Simulation summary

Nb₂Si (niobium silicide) [I4/mcm], (101) face, 3.9 Å thin film by r²SCAN+SOC => D(E) averaged from about 0.2 eV below to about 0.2 eV above EF 0.815 states/eV per atom
Zr₃Nb₂N₅ (zirconium niobium nitride) [C2/m], (100) face, 18.4 Å thin film by vdW-DF-C09 => D(E) averaged from about 0.2 eV below to about 0.2 eV above EF 0.354 states/eV per atom
LuCu₂Si₂ (lutetium copper silicide) [I4/mmm], (100) face, 5.8 Å thin film by HSEsol+SOC (remark: doubtful) => D(E) averaged from about 0.2 eV below to about 0.2 eV above EF 0.333 states/eV per atom
Ag-Zn-Al compound Ag₃Zn₄Al₄ [P1̄], (100) face, 4.7 Å thin film by vdW-DF-cx => D(E) averaged from about 0.2 eV below to about 0.2 eV above EF 0.367 states/eV per atom
CoNiZnGe (cobalt nickel zinc germanide) [F4̄3m] by PBEsol => D(E) averaged from about 0.2 eV below to about 0.2 eV above EF 0.704 states/eV per atom, ⟨vF⟩ 3.735 10⁵ m/s, spin polarization near EF -24.41 %, isotropic shear modulus μ (Hill approximation) 30.11 GPa, E_VRH 85.71 GPa, c11 187.9 GPa
Ti3Se [Cmcm], (010) surface, 9.4 Å film by PBEsol => D(E) averaged from about 0.2 eV below to about 0.2 eV above EF 1.174 states/eV per atom
TaMoSi (tantalum molybdenum silicide) [Ima2] by HISS => D(E) averaged from about 0.2 eV below to about 0.2 eV above EF 0.402 states/eV per atom
CaY2As2 [P4/mbm] by HISS => D(E) averaged from about 0.2 eV below to about 0.2 eV above EF 0.116 states/eV per atom